We ran r²SCAN on a Ga atom (neighbours O at 1.89, 1.97, 1.98 and 2.04 Å; H at 1.57 Å; nearest metal Zn at 2.67 Å; 1.57 Å from the defect) at interstitial H (charge -1; as H on metal; nearest metals Ga at 1.6 Å, In at 2.5 Å, In at 2.8 Å, In at 3.1 Å and Ga at 3.2 Å) in non-crystalline InGaZnO₄ (remark: not checked against measurements; a learned potential made the glass; usually not the lowest form at this charge; without the cell's charged background, about 0.2 eV higher per unit of positive charge; with the core hole its sign may differ) and found that its initial-state gallium 1s core-electron binding energy minus its mean value in the film without defects is -0.13 eV and its Ga 1s binding energy shift in the initial-state approximation, relative to the same atom without the defect is -0.25 eV.
We ran r²SCAN on a Ga atom (bonded to 5 O; 3.44 Å from the defect) at an O vacancy (charge 0; the missing O was bonded to 3 Ga; nearest metals Ga at 1.5 Å, Ga at 1.6 Å, Ga at 2.2 Å, Ga at 3.4 Å and Ga at 3.5 Å) in amorphous Ga2O3 (remark: not checked against measurements; a learned potential made the glass; with the core hole its sign may differ) and found that its initial-state gallium 1s core-electron binding energy minus its mean value in the film without defects is 0.23 eV and its Ga 1s binding energy shift in the initial-state approximation, relative to the same atom without the defect is -0.18 eV.
When a Ga atom (bonded to 4 O; 3.43 Å from the defect) at an O vacancy holding one H (charge -1; as H on metal; the missing O was bonded to 1 In and 2 Ga; nearest metals Ga at 1.7 Å, In at 1.8 Å, Ga at 2.3 Å, Ga at 3.2 Å and Ga at 3.3 Å) in In-Ga-Zn oxide (amorphous, 1:4:1 metal atomic ratio) is calculated with r²SCAN (remark: not checked against measurements; a learned potential made the glass; metals trap two of the electrons, and in HSE06 such forms are almost never as stable as charge +1; without the cell's charged background, about 0.2 eV higher per unit of positive charge; with the core hole its sign may differ), the initial-state gallium 1s core-electron binding energy minus its mean value in the film without defects is 0.28 eV and the Ga 1s binding energy shift in the initial-state approximation, relative to the same atom without the defect is 0.03 eV.
When a Ga atom (bonded to 4 O; 2.37 Å from the defect) at interstitial H (charge -1; as a hydroxyl; nearest metals Ga at 2.4 Å, In at 2.6 Å, In at 2.6 Å, In at 2.6 Å and In at 2.9 Å) in amorphous In-Ga-Zn oxide (In:Ga:Zn = 2:2:1) is calculated with r²SCAN (remark: not checked against measurements; a learned potential made the glass; it may ionize in a larger cell; metals trap two of the electrons, and in HSE06 such forms are almost never as stable as charge +1; without the cell's charged background, about 0.2 eV higher per unit of positive charge; with the core hole its sign may differ), the initial-state gallium 1s core-electron binding energy minus its mean value in the film without defects is -0.41 eV and the Ga 1s binding energy shift in the initial-state approximation, relative to the same atom without the defect is 0.12 eV.
We ran r²SCAN on a Ga atom (neighbours O at 1.82, 1.85, 1.87 and 1.88 Å; nearest metal In at 3.04 Å) in In-Ga-Zn oxide (amorphous, 3:2:1 metal atomic ratio) (defect-free, quenched sample 1) (remark: not checked against measurements; a learned potential made the glass) and found that its initial-state gallium 1s core-electron binding energy minus its mean value in the film without defects is -0.03 eV.
We ran r²SCAN on a Ga atom (bonded to 4 O; 3.60 Å from the defect) at an O vacancy holding one H (charge +1; as H on metal; the missing O was bonded to 1 In, 1 Ga and 2 Zn; nearest metals Zn at 1.9 Å, Zn at 1.9 Å, In at 2.3 Å, Ga at 2.9 Å and Ga at 3.6 Å) in In-Ga-Zn oxide (amorphous, 1:1:2 metal atomic ratio) (remark: not checked against measurements; a learned potential made the glass; without the cell's charged background, about 0.2 eV higher per unit of positive charge; with the core hole its sign may differ) and found that its initial-state gallium 1s core-electron binding energy minus its mean value in the film without defects is -0.17 eV and its Ga 1s binding energy shift in the initial-state approximation, relative to the same atom without the defect is -0.07 eV.
When a Ga atom (bonded to 5 O; to 4 O without the defect; 3.80 Å from the defect) at interstitial H (charge -1; as H on metal; nearest metals Ga at 1.7 Å, Ga at 1.8 Å, Ga at 3.2 Å, Ga at 3.3 Å and Ga at 3.6 Å) in amorphous ternary oxide containing gallium and zinc in a mole ratio of 2 to 1 is calculated with r²SCAN (remark: not checked against measurements; a learned potential made the glass; usually not the lowest form at this charge; includes a lasting rearrangement of the glass; without the cell's charged background, about 0.2 eV higher per unit of positive charge; with the core hole its sign may differ), the initial-state gallium 1s core-electron binding energy minus its mean value in the film without defects is -0.42 eV and the Ga 1s binding energy shift in the initial-state approximation, relative to the same atom without the defect is 0.10 eV.
We ran r²SCAN on a Ga atom (bonded to 4 O; 3.05 Å from the defect) at interstitial H (charge -1; as a hydroxyl; nearest metals Ga at 2.4 Å, In at 2.7 Å, In at 2.8 Å, Ga at 3.1 Å and Zn at 3.4 Å) in In-Ga-Zn oxide (amorphous, 1:3:2 metal atomic ratio) (remark: not checked against measurements; a learned potential made the glass; metals trap two of the electrons, and in HSE06 such forms are almost never as stable as charge +1; without the cell's charged background, about 0.2 eV higher per unit of positive charge; with the core hole its sign may differ) and found that its initial-state gallium 1s core-electron binding energy minus its mean value in the film without defects is -0.18 eV and its Ga 1s binding energy shift in the initial-state approximation, relative to the same atom without the defect is 0.21 eV.
When a Ga atom (bonded to 4 O; 3.25 Å from the defect) at an O vacancy holding one H (charge -1; as H on metal; the missing O was bonded to 2 Ga and 1 Zn; nearest metals Ga at 1.2 Å, Ga at 1.8 Å, Zn at 2.5 Å, Ga at 3.3 Å and Ga at 3.3 Å) in amorphous ternary oxide containing gallium and zinc in a mole ratio of 5 to 1 is calculated with r²SCAN (remark: not checked against measurements; a learned potential made the glass; metals trap two of the electrons, and in HSE06 such forms are almost never as stable as charge +1; without the cell's charged background, about 0.2 eV higher per unit of positive charge; with the core hole its sign may differ), the initial-state gallium 1s core-electron binding energy minus its mean value in the film without defects is -0.08 eV and the Ga 1s binding energy shift in the initial-state approximation, relative to the same atom without the defect is -0.21 eV.
We ran r²SCAN on a Ga atom (bonded to 4 O; 3.86 Å from the defect) at an O vacancy holding one H (charge -1; as H on metal; the missing O was bonded to 3 In and 1 Ga; nearest metals Ga at 1.4 Å, In at 2.0 Å, In at 2.5 Å, In at 3.6 Å and Ga at 3.9 Å) in In-Ga-Zn oxide (amorphous, 3:1:1 metal atomic ratio) (remark: not checked against measurements; a learned potential made the glass; metals trap two of the electrons, and in HSE06 such forms are almost never as stable as charge +1; without the cell's charged background, about 0.2 eV higher per unit of positive charge; with the core hole its sign may differ) and found that its initial-state gallium 1s core-electron binding energy minus its mean value in the film without defects is -0.28 eV and its Ga 1s binding energy shift in the initial-state approximation, relative to the same atom without the defect is -0.13 eV.
When a Ga atom (bonded to 4 O; 3.63 Å from the defect) at interstitial H (charge -1; as H on metal; nearest metals Zn at 1.5 Å, Ga at 2.1 Å, In at 3.3 Å, Zn at 3.4 Å and Ga at 3.5 Å) in In-Ga-Zn oxide (amorphous, 1:2:1 metal atomic ratio) is calculated with r²SCAN (remark: not checked against measurements; a learned potential made the glass; usually not the lowest form at this charge; includes a lasting rearrangement of the glass; without the cell's charged background, about 0.2 eV higher per unit of positive charge; with the core hole its sign may differ), the initial-state gallium 1s core-electron binding energy minus its mean value in the film without defects is 0.53 eV and the Ga 1s binding energy shift in the initial-state approximation, relative to the same atom without the defect is 0.21 eV.